Calculations on pyrochlore Sn2Bi2O7 [Fd-3m] (ε_[110] = -1%, uniaxial) with DFT-r2SCAN yield a density ρ of 8.500 g/cm3, a nearest-neighbor distance averaged over all atoms of 2.127 angstrom, a minimum first-shell coordination distance d_min of Sn of 2.055 angstrom, a longest Sn–neighbour distance in the first coordination sphere of 2.074 angstrom and an avg. transverse strain εT of 0.308 %.
Calculations on GaZnMg [I4mm] with DFT-PBEsol yield a density ρ of 5.019 g/cm3, a nearest-neighbor distance averaged over all atoms of 2.778 angstrom, a cell parameter a of 3.447 angstrom, a c-axis lattice parameter of 8.877 angstrom and a mean distance d_avg of the 14 nearest atoms from the Zn site of 3.030 angstrom.